Calculated properties

Within r2SCAN+rVV10//rev-vdW-DF2, the reaction Rh(acac)(CO)2* → Rh(CH3C(O)CHC(CH2)O)(CO)2* + H* on Rh(211) precovered with 7.3 CO per nm² (1.78 nm² cell, acac: acetylacetonate) (remark: the same calculation in rev-vdW-DF2 missed its lab check on clean surfaces' barriers; the barrier may be too high, as the path starts above the reactants' lowest state; the slab's lower magnetic state isn't used) is found to have an activation barrier relative to the adsorbed reactant of 0.46 eV and a TS energy vs. gas-phase reactant of -2.64 eV.